{"compound": "YHf2Ru3", "space_group": "P4/mmm", "method": "r2SCAN", "Y 4d partial density of states at the Fermi level per eV per Y atom": 0.23, "Hf 5d partial density of states at the Fermi level per eV per Hf atom": 0.18, "Ru 4d partial density of states at the Fermi level per eV per Ru atom": 0.22}
{"compound": "triclinic V9S8", "space_group": "P1", "method": "r2SCAN", "maximum sphere-projected spin moment [μB]": 1.76}
{"compound": "tetragonal NiIrPt", "space_group": "P4/nmm", "method": "r2SCAN", "density of states at the Fermi level [per eV per atom]": 1.04}
{"compound": "tetragonal Sr2CaPt4Zn3", "space_group": "P-4m2", "method": "r2SCAN", "σ_abs/V for a small spherical nanoparticle in water at λ = 400–700 nm [μm²/μm³]": 23, "σ_abs/V for a small spherical nanoparticle in water at λ = 700–1350 nm [μm²/μm³]": 6.1}
{"compound": "orthorhombic MnPt5", "space_group": "Cmmm", "method": "r2SCAN", "DOS at EF with SOC [per eV per atom]": 0.82, "E_coh (SOC) [eV atom⁻¹]": 5.17}
{"compound": "Rb2TlAlF6", "space_group": "Fm-3m", "method": "r2SCAN", "ΔHf [eV atom⁻¹]": -3.18}
{"compound": "rhombohedral SrThP2", "space_group": "R-3m", "method": "r2SCAN+rVV10", "volume per atom [A^3/atom]": 27.5}
{"compound": "orthorhombic UTcC2", "space_group": "Pnma", "method": "r2SCAN", "EFG Vzz (Tc) [×10²¹ V/m²]": 8.86, "asymmetry parameter of the electric field gradient at Tc": 0.64, "magnitude of the Tc quadrupole coupling constant [MHz]": 27.6, "highest ν_NQR(Tc) [MHz]": 4.45}
{"compound": "tetragonal Y2MnGa8", "space_group": "P4/mmm", "method": "r2SCAN", "shear modulus [GPa]": 47.5, "Young modulus [GPa]": 117, "Poisson's ratio σ": 0.23, "crystallographic density Dx [g/cc]": 6.46, "K [GPa]": 73.0, "universal anisotropy": 0.14}
{"compound": "orthorhombic Ca2Ni3B6", "space_group": "Cmmm", "method": "r2SCAN", "average net Bader charge per Ca atom [e]": 1.39, "average net Bader charge per Ni atom [e]": -0.07, "average net Bader charge per B atom [e]": -0.43}
{"compound": "monoclinic BaCrTeO6", "space_group": "C2", "method": "r2SCAN", "C44 [GPa]": 32.8, "C55 [GPa]": 36.6, "C66 [GPa]": 38.7, "C15 [GPa]": 17.8, "C25 [GPa]": -17.3, "C35 [GPa]": 2.0}
{"compound": "monoclinic Zn4(P2S6)3", "space_group": "C2/m", "method": "r2SCAN+rVV10", "rate of change of the band gap with pressure [meV/GPa]": -69.5, "calculated band gap volume deformation potential [eV]": 1.25, "calculated direct band gap deformation potential ∂Eg,dir/∂ln V [eV]": 1.13, "K [GPa]": 17.9}
{"compound": "triclinic Cu8ZnAl2", "space_group": "P-1", "method": "r2SCAN", "shortest Cu–Al distance [Å]": 2.54, "closest Cu–Cu contact distance [Å]": 2.54, "shortest Cu–Zn distance [Å]": 2.56}
{"compound": "V2Se3", "space_group": "P1", "method": "r2SCAN", "average net Bader charge per V atom [e]": 1.37, "average net Bader charge per Se atom [e]": -0.91}
{"compound": "Li2Si2O5", "space_group": "Ccc2", "method": "r2SCAN", "bandgap (r2SCAN, SOC not included) [eV]": 5.95}
{"compound": "orthorhombic Sc2InAl", "space_group": "Pmmm", "method": "r2SCAN", "avg. Bader vol. (Sc) [Å^3]": 13.3, "avg. Bader vol. (In) [Å^3]": 30.2, "avg. Bader vol. (Al) [Å^3]": 26.3}